Calculations on Rb₂BeTiSe₄ in Fddd, #70 with r2SCAN+rVV10 yield a Be quadrupolar coupling constant CQ (absolute value) of 0.096 MHz, a highest nuclear quadrupole resonance frequency of beryllium of 0.048 MHz, a principal component of the electric field gradient at the titanium site of -1.31 ×10²¹ V/m², an asymmetry parameter of the electric field gradient at Ti of 0.72, a Ti quadrupolar coupling constant CQ (absolute value) of 7.83 MHz and a highest nuclear quadrupole resonance frequency of titanium of 1.59 MHz.